(21-31) SnIn3O6 surface (R-3, No. 148) by r2SCAN → surface energy per unit area 0.64 J/m^2